First-principles data

yttrium iron gallium carbide YFe₂Ga₂C (P4/mmm) | HISS | bulk modulus 174 GPa
ordered Cd₀.₂Zn₀.₈Se₀.₈Te₀.₂ (R3m), biaxial ε∥ = -1.6%, (112̄0) plane | M08-HX | theoretical smallest direct gap 3.211 eV
BaSrCa2I8 (Immm) | MACE-MPA-0 (machine-learned potential) | volume per atom 49 A^3/atom
intermetallic CdAgCu (I4mm) | GGA-PBEsol | electronic density of states near the Fermi level (within about 0.2 eV) 0.270 states/eV per atom | mean Fermi velocity ⟨vF⟩ 12.44 10⁵ m/s | arithmetic mean of the Voigt and Reuss shear moduli 27.21 GPa | isotropic Young's modulus in the Voigt–Reuss–Hill (VRH) scheme 75.54 GPa | elastic stiffness coefficient c11 119.5 GPa | elastic stiffness coefficient c12 108.8 GPa
titanium gallium boride TiGaB (P6̄m2) | HISS | volume per atom 12 A^3/atom
titanium selenide Ti₂Se (P6₃/mmc), biaxial ε∥ = -3.6%, (0001) plane | PBEsol+DMFT | largest long-lived d-shell local moment in the paramagnetic state 0.112 μB | largest instantaneous d-shell magnetic moment 1.628 μB | quasiparticle mass enhancement 1.197
cesium magnesium arsenide CsMgAs (P4/nmm) | r²SCAN | theoretical band gap Eg 1.6 eV
intermetallic WMo₈ (I4/mmm) | r²SCAN | electronic density of states near the Fermi level (within about 0.2 eV) 0.544 states/eV per atom
sodium gallium bromide NaGaBr₃ (C2/m) | r²SCAN | volume per atom 34 A^3/atom
WPtCd (P4/nmm) | vdW-DF3-opt1 | volume per atom 17 A^3/atom
sodium lanthanum vanadium oxide NaLaVO₄ (P4/nmm) | r²SCAN (remark: not the ground state) | maximum local spin moment 0.767 μB
LaAt₃ (Cmcm) | rev-vdW-DF2 | theoretical smallest direct gap 1.601 eV